Calculated properties

Si(100)-(2×1), with one Br on each dimer atom, one impact of a neutral 25 eV Ar atom, incident along the normal, aimed at a point 0.1 Å from the highest atom, which is Br, on a line that passes 0.10 Å from Br 2.1 Å above the top and 0.70 Å from Si at the top, slab at 0 K, at the moment of the greatest force on the projectile; r2SCAN molecular dynamics (remark: one trajectory, not a mean); force F exerted on the projectile: 53.3 eV/Å; rNN(projectile–Br): 1.56 Å; depth z of the projectile (z = 0 at the topmost host atom, z > 0 below): -3.50 Å; kinetic energy of the projectile: 1.68 eV
bare W(100), one impact of a neutral 8 eV He atom, incident along the normal, on a line that passes 1.86 Å from W at the top and 1.99 Å from W at the top, slab at 0 K, at the moment of the greatest force on the projectile; r2SCAN molecular dynamics (remark: one trajectory, not a mean); force F exerted on the projectile: 9.7 eV/Å; rNN(projectile–W): 1.46 Å; depth z of the projectile (z = 0 at the topmost host atom, z > 0 below): 0.55 Å; kinetic energy of the projectile: 1.37 eV